According to r²SCAN+rVV10, a surface Zn atom (bonded to 3 S, and to S of the adsorbate; 0.2 Å below the adsorbate-free surface's top heavy atom) beside intact adsorbed EtSH on bare zinc-blende ZnS(110) (areal coverage of 0.82 per square nanometer) has a shortest Zn–S bond length of 2.30 angstrom, a Zn-S bond length (max) of 2.34 angstrom and a bond length between surface Zn and adsorbate S of 2.45 angstrom.